DFT results

| Crystal | Method | Remark | Density ρ of the insulating film [g/cm3] | Electronic contribution to the insulator's dielectric constant |
|---|---|---|---|---|
| amorphous Ca0.6Si0.4O1.02N0.25 on 4H-SiC | r²SCAN | a learned potential made the glass | 2.80 | 2.98 |
| a-AlO1.09N0.27/GaN gate stack | r²SCAN | a learned potential made the glass | 2.88 | 2.95 |
| a-Al0.7Sr0.3O1.35/GaN gate stack | r²SCAN | a learned potential made the glass | 3.34 | 2.69 |
| a-Ta0.6Ge0.4O2.3/4H-SiC gate stack | r²SCAN | a learned potential made the glass | 5.59 | 3.33 |
| amorphous HfMgO3 on 4H-SiC | r²SCAN | a learned potential made the glass | 6.86 | 3.62 |
| amorphous BeTiO3 on GaN | r²SCAN | a learned potential made the glass | 3.00 | 3.86 |
| a-Al0.8Sc0.2O1.5/4H-SiC gate stack | r²SCAN | a learned potential made the glass | 3.02 | 2.92 |
| a-Al2Ca2O5/GaN gate stack | r²SCAN | a learned potential made the glass | 2.77 | 2.78 |